First-principles data

## CH₃CH₂CH₂CH₂(ads) → CH₃CH₂CH₂CH(ads) + H(ads) on HfSi(210) (Si termination, b < c < a setting)
r²SCAN+rVV10//rev-vdW-DF2 results
remark: the same calculation in rev-vdW-DF2 missed its lab check
activation energy from the adsorbed reactant: 0.79 eV

## InGaZnO₄ (No. 10), tin–vacancy defect pair (Sn_Ga–V_Zn), no cation disorder, net spin moment per supercell 1 μB in charge state 0 and 0 μB in charge state -1
r²SCAN results
remark: one charge is never the lowest (negative U); this method missed its lab check
acceptor ionization energy (0/-1): 0.23 eV
(0/-1) level's depth below the conduction band minimum: 1.56 eV

## Si(110) with one chemisorbed hydrogen atom on every atop site, one impact of a neutral 25 eV Ar atom, along the normal, straight-in line passing 1.30 Å from H (z = +1.2 Å) and 1.31 Å from Si (z = 0), z from the top, slab at 0 K, depth convention positive below the host's highest atom
r²SCAN molecular dynamics results
remark: one trajectory, not a mean
potential energy change at 365.3 fs: 12.13 eV
potential energy change at 406.2 fs: 12.03 eV

## NbB₂ (No. 191), interstitial oxygen diffusion, along the fastest axis, which lies in the (001) plane, O₂ pressure of 1 bar, dilute-solution approximation, ignoring compound phases
RPBE + harmonic transition-state theory on rescaled r²SCAN geometries and vibrations results
remark: not checked against measurements; the real crystal is probably full of vacancies, unlike this ideal one
common logarithm of the permeability coefficient in atoms per metre per second at 100 °C: -24.0
common logarithm of the permeability coefficient in atoms per metre per second at 400 °C: -5.6
common logarithm of the permeability coefficient in atoms per metre per second at 800 °C: 3.0

## amorphous-phase LaAlO₃, reaction La-O + HCl → La-Cl + H-O of one molecule with one La-O bond, mean value for 3 representative bonds
r²SCAN+rVV10 results
remark: this method missed its lab check on reaction energies; a learned potential made the glass; the search is unsure in glasses with a metal; at some sites the attacked bond doesn't fully break; at some sites it includes a lasting rearrangement of the glass
E(product) − E(empty glass) − E(free molecule): -0.07 eV

## amorphous In-Ga-Zn oxide (In:Ga:Zn = 2:3:1), Zn atom (bonded to 4 O; 3.96 Å from the defect) at an O vacancy (charge 0; the missing O was bonded to 3 In and 1 Ga; nearest metals In at 1.7 Å, In at 2.3 Å, Ga at 2.5 Å, Ga at 2.8 Å and In at 2.8 Å)
r²SCAN results
remark: not checked against measurements; a learned potential made the glass; with the core hole its sign may differ
ΔEB(Zn 1s, initial state) with respect to the pristine-film Zn average: 0.50 eV
initial-state chemical shift of the Zn 1s XPS binding energy from the same atom's defect-free value: 0.27 eV

## (V_S + F) complex near the h-BN/monolayer-MoS₂ interface, distance to interface 1 = 1.5 Å, in 1L-MoS₂
TASK results
remark: one site in one model; shallow levels aren't counted; includes a wider rearrangement of the stack
most stable charge state for EF at the valence band maximum of monolayer MoS₂: 1 e
stable charge state with the Fermi level at the conduction band minimum of monolayer MoS₂: 0.00 e

## solution reaction HCl + W(O)₂(OH)(NHW(O)₂(OH)) → W(O)₂(OH)(NH₂) + W(O)₂Cl(OH) (solvent: water), pure water as a continuum only, non-dissociated solutes at 1 mol/L
DLPNO-CCSD(T)/CBS//B3LYP-D4 plus ωB97M-V/SMD solvation results
remark: checked against only a few measurements
ΔrG(25 °C): -65.1 kJ/mol

## α-cristobalite SiO2(101) with 4.9 single silanols per nm², Sb atom (in C2H6NSb; bonded to N, and to O of the surface) of the adsorbed product of the step O-Sb(NMe2)2* + H → O-Sb(NMe2)* + HNMe2 (earlier: Sb(NMe2)3 binds at O-H and loses NMe2 as HNMe2), coverage 0.61 per nm²
r²SCAN ΔSCF on r²SCAN+rVV10 geometries results
remark: its lab check passed, but had no case like this; its calibration, in a metal, may not carry over; the product may have lower forms; less sure, as electrons probably drifted into a level that the hole pulls down; about the mean of a spin-split line
binding energy Eb of the antimony 3d5/2 level with respect to the vacuum level of the surface without adsorbates (calibrated to one measured line): 535.06 eV

## bare Ge(001)-2×1, band of the Ge-H stretch of GeH bonded to three Ge (one mode per cell) at the reacting site after the step SiH3CH3(g) → SiH2CH3* + H* (at the two atoms of one dimer (bare Ge and bare Ge)), slab model with a cell area of 2.6 nm²
r²SCAN+rVV10 results
remark: the product may have lower forms
⟨d⟩ of the stretching bonds: 1.545 Å
Cartesian interatomic force constant along the bond: 14.7 eV/Å²

## tetragonal SrTiO₃ (No. 140), ruthenium-for-titanium substitution (Ru_Ti), charge -1, spin 1/2, about C4h symmetry, nucleus: Ti with 6 O at 1.90 to 1.99 Å, 3.88 Å from the atom with the most spin, mean of 4 alike
HSE results
remark: hardly checked against measurements for such a metal; some of the distortion may be the host's own
isotropic HFCC of titanium-47: 0.91 MHz
A_dip(⁴⁷Ti) (A∥ = A_iso + 2A_dip): 0.19 MHz

## amorphous oxide with a metal composition of In:Ga:Zn = 1:4:1, Ga atom (bonded to 4 O at 1.82 to 1.86 Å) (the higher in coupling of 2 such), quenched, defect-free, sample ID 7
r²SCAN with semicore states results
remark: such values missed their lab check; a learned potential made the glass
⁷¹Ga quadrupolar coupling constant C_Q: 9.7 MHz

## clean Co(0001), Al atom (bonded to 3 Cl, and to Co of the surface) of intact adsorbed AlCl3, adsorbate coverage of 1.19 per nm²
RPBE ΔSCF on r²SCAN+rVV10 geometries results
remark: its lab check passed, but had no case like this; its calibration, in a metal, may not carry over; at best metastable, as a reacted form is lower
Al 2p3/2 core-level binding energy (CLBE, Fermi-level reference, aligned to one measured peak): 73.80 eV

## Ge(001)-(2×1):H, reaction H* + H* → H2(g) (recombinative desorption) at facing atoms of two dimer rows (Ge-H and Sn-H), 2.56 nm² simulation cell
r²SCAN+rVV10 results
d(H–H) at the TS (bond formed): 1.11 Å
R(Ge-H) in the transition-state geometry, bond broken: 1.83 Å
R(Sn-H) in the transition-state geometry, bond broken: 2.06 Å
minimum possible magnitude of the imaginary frequency at the saddle point: 1201 1/cm

## β-Si₃N₄ (10-10) with surface densities of 4.5 nm⁻² for NH₂ and 4.5 nm⁻² for NH, Zr atom (bonded to 4 Cl, and to 2 N of the surface) of intact adsorbed ZrCl4, adsorbate coverage of 0.76 per nm²
PBEsol ΔSCF on r²SCAN+rVV10 geometries results
remark: its lab check passed, but had no case like this; its calibration, in a metal, may not carry over; less sure for a transition metal in a compound
binding energy Eb of the zirconium 3d5/2 level with respect to the vacuum level of the surface without adsorbates (calibrated to one measured line): 185.82 eV

## IrO₂ (No. 136), Co solute, element-rich limits at μi = μi(pure element) or where a vacancy formation energy reaches zero, other compounds neglected
PBEsol on r²SCAN geometries results
remark: not checked against measurements
equilibrium Ea for interstitial diffusion from the ground-state site, Ir-rich: 3.55 eV
equilibrium Ea for interstitial diffusion from the ground-state site, O-rich: 6.20 eV

## second intermediate in the aqueous cleavage of the Si-Si bond of Si(OH)F-Si on an edge of a ten-atom cage cut from silicon and capped with H, as on a (100) face (a cluster model of silicon) by HF2⁻ with NH4⁺, 3 further explicit waters, etchant at 1 mol/L, its parts already together, associative path; at this point: with the bond broken and a new group on the center
B3LYP-D4/C-PCM results
Si–Si distance to the leaving group: 4.251 Å

## SiH3SiH2SiH2 adsorbed on Si-terminated NbSi2(10-12) precovered with 7.8 CH3 per nm², 1.53 nm² cell
rev-vdW-DF2 results
remark: the surface itself rearranges; an adsorbed state may be short-lived; may include a further rebuilding of the surface
net charge of the adsorbed species by Bader analysis: -0.44 e
work function change upon adsorption, ΔΦ: 0.40 eV
maximum harmonic vibrational wavenumber of the adsorbate: 2151 1/cm

## WS2, recoiling S atom, 2H polytype, bonded to 3 W, 150-atom cell at 0 K, at r2SCAN+rVV10's lattice, kicked along [0.7 0.3 -1 0.48], 31° from pointing at a bonded neighbour, on a line that passes 0.8 Å from the S atom 4.4 Å ahead, one trajectory after a recoil of 56.3 eV
r²SCAN molecular dynamics results
number of surviving S vacancies: 1
number of surviving W vacancies: 0.00
residual misplaced atom count (interstitial, shifted or anti-site): 1
number of replacement atoms (excluding antisites): 3
final displacement of the primary knock-on atom: 6.7 Å

## amorphous In-Ga-Zn oxide (In:Ga:Zn = 1:2:1), 18 In atoms, defect-free, quenched sample 8
r²SCAN with semicore states results
remark: such values missed their lab check, which had only other elements; a learned potential made the glass
mean abs(C_Q) of In-115 over all sites: 237 MHz
mean indium-115 quadrupolar coupling magnitude C_Q for the 7 atoms with 5 oxygen nearest neighbours: 287 MHz
mean indium-115 quadrupolar coupling magnitude C_Q for the 11 atoms with 6 oxygen nearest neighbours: 204 MHz

## Si_Al point defect close to the interface of amorphous Al₂O₃ on amorphous InGa₃Zn₂O₈, 1.2 Å into the amorphous Al2O3 from interface 2, at a site bonded to 4 O, Fermi level at the VBM of amorphous InGa3Zn2O8, against Si and fcc Al
HSE results
remark: one site in one model; a hybrid's energy for a metal is a doubtful reference; not checked against measurements
ΔEf, charge state +1: -2.74 eV

## fluorinated wurtzite ZnO(10-10), with 11.9 F per nm², Cl atom (in Cl3Zr; bonded to Zr, and to 2 Zn of the surface) of reacted ZrCl4 (split into Cl3F2Zr (with F2 from the slab, on O and Zn) and Cl (on Zn)), coverage 0.75 per nm²
HSE06 ΔSCF on r²SCAN+rVV10 geometries results
remark: not checked against measurements; the surface is metastable, as it has a lower form; other products may be lower
Cl 2p3/2 binding energy shift relative to Cl bonded to Zr in gas-phase ZrCl₄: -0.01 eV

## bare GaAs(110) facet, reaction AlMe3 → AlMe2* + Me* (dissociative adsorption), 1.35 nm² simulation cell
r²SCAN+rVV10 results
TS distance between the Al and As atoms that become bonded: 2.44 Å
TS distance between the C and Ga atoms that become bonded: 2.03 Å
R(Al-C) in the transition-state geometry, bond broken: 2.63 Å
minimum possible magnitude of the imaginary frequency at the saddle point: 48 1/cm

## zinc-blende SiC, cobalt-for-silicon substitution (Co_Si), 3C polytype, charge 0, spin 1/2, about Cs symmetry, nucleus: Si with 4 C at 1.88 to 1.90 Å, 3.08 Å from the atom with the most spin, mean of 2 alike, the lower in isotropic coupling's size of 2 such
PBEsol on HSE06 geometries results
remark: another electronic state than HSE06's
atomic spin population (Voronoi partitioning): 0.004 electrons

## MoSi₂ (No. 139), substrate-free layer, 1.13 nm thick, parallel to the (110) plane, 5 atomic layers thick, top surface covered by an ordered chlorine overlayer at 5.6 atoms nm⁻²
RPBE on rescaled r²SCAN geometries results
density of states at the Fermi energy per conductor atom: 0.428 states/(eV atom)

## interstitial Cl near the interface of HfO2/SiO2 on Si(001) (model 2), 1.7 Å into the amorphous SiO2 from interface 4, the lower (001) face of Si against SiO2, bonded to 1 Si at charge +1, bonded to 1 Hf + 1 Si at charge -1
HSE results
remark: one site in one model; its rebonding leaves an atom further out short of a bond
total spin magnetic moment (q = 0): 1 Bohr magnetons
length of the shortest bond formed by the Cl atom, with Si, charge state 0: 2.053 Å
net atomic charge on the Cl atom from IAO population analysis, charge state 0: -0.29 e
highest Hirshfeld atomic spin density, on Si, q = 0: 0.51 Bohr magnetons

## a-In-Ga-O (cation ratio In:Ga = 1:5), O atom (bonded to 1 In and 2 Ga; 3.98 Å from the defect) at interstitial H (charge -1; as a hydroxyl; nearest metals Ga at 2.4 Å, In at 2.6 Å, Ga at 2.7 Å, Ga at 2.9 Å and Ga at 2.9 Å)
HSE06 on r²SCAN geometries results
remark: such values missed their lab check; a learned potential made the glass; metals trap two of the electrons, and in HSE06 such forms are almost never as stable as charge +1
¹⁷O quadrupole coupling constant (C_Q): 4.81 MHz

## regular Si-O bond near the interface of SiO₂ on the polar faces of 4H-SiC (model 3), 0.2 Å into the amorphous SiO2 from interface 1, the Si face, (0001), of 4H-SiC against SiO2, total charge 0, reaction: Si-O + H2 → Si-H + H-O
HSE06 + transition-state theory with a kT/h prefactor results
remark: one path at one site in one model; not checked against measurements
order of magnitude, log10(k/s⁻¹), of the forward rate with zero-point vibrational energy correction at 125 °C: -13.1
order of magnitude, log10(k/s⁻¹), of the forward rate with zero-point vibrational energy correction at 400 °C: -2.2
log10 kr (s⁻¹, ZPE-corrected, T = 125 °C): -9.6
log10 kr (s⁻¹, ZPE-corrected, T = 400 °C): -0.1

## the reaction CH3OH* → CH3* + OH* on Al/Cu-terminated η2-CuAl(001) (axes b < c < a)
harmonic transition-state theory on rev-vdW-DF2 results
remark: this method missed its lab check on barriers
base-10 logarithm of the forward reaction rate constant in s⁻¹ at 200 °C: 1.5
base-10 logarithm of the forward reaction rate constant in s⁻¹ at 300 °C: 3.6
base-10 logarithm of the forward reaction rate constant in s⁻¹ at 400 °C: 5.1
log₁₀(k_−1/s⁻¹), reverse step, per site with θ = 1 for each reacting adsorbate, T = 300 °C: -11.7
base-10 logarithm of the reactive sticking coefficient at 300 °C: -4.4

## amorphous In-Ga oxide (In:Ga = 1:2), O vacancy (charge +1; the missing O was bonded to 1 In and 2 Ga; nearest metals Ga at 2.0 Å, In at 2.0 Å, Ga at 2.5 Å, Ga at 3.0 Å and Ga at 3.4 Å)
LAK on r²SCAN geometries results
remark: not checked against measurements; a learned potential made the glass; this form is never the stable one in HSE06
RMS field spread σB of the whole In, Ga and H EPR hyperfine pattern about its center of gravity: 341.1 mT
root-mean-square width of the entire electron spin resonance spectrum arising from indium, gallium and hydrogen hyperfine interactions (neglecting the nucleus that broadens it most): 18.4 mT
fractional spin participation ratio in a supercell of approximately 180 atoms: 0.039

## ordered AlSb₀.₇₅As₀.₂₅ (No. 215), sulfur-for-arsenic substitution (S_As), ordered alloy, at the chemical-potential limit that minimizes the defect formation energy, μ_S = -2.1 eV and μ_As = -1.22 eV referenced to the elements
r²SCAN+rVV10 with HSE06 band edges + a hydrogenic model with r²SCAN's band mass results
remark: not checked against measurements
formation energy in the 0 charge state with the Fermi level at the valence band maximum: 1.42 eV

## theta-Al₂O₃, vacancy-mediated iron diffusion on the aluminum sublattice, path: the lowest for long-range travel along one line, charge -3
GGA-PBEsol results
remark: not checked against measurements
migration energy: 2.38 eV